Calculated properties

Formula	Space group	Functional	ΔEf [eV atom⁻¹]
SnRh₂Mg₄Ge	P6̄m2, #187	DFT-PBEsol	-0.5